Computed values

formula  system  method  remark  Arrhenius activation energy of the reaction from the adsorbed state (250 °C) [eV]  log10 of the rate constant of the reaction from the adsorbed state in s⁻¹ (250 °C)  log10 of the reverse rate constant in s⁻¹ (250 °C)  log10 of the reaction probability per collision (250 °C)
methylated amorphous SiO2 (a model of SiOCH), with 2.8 Si-CH3 and 1.4 OH per nm², carrying the product of O-H* + MoF6 → O-MoF5* + HF  reaction MoF5* + H2 → MoHF4* + HF, 1.45 nm² cell, gas at 10 Pa  transition-state theory on HSE06-D3(BJ)//r2SCAN+rVV10  not checked against measurements; one patch of a glass that a learned potential made; the slab may have a lower form  1.61  -5.9  5.1  -18.0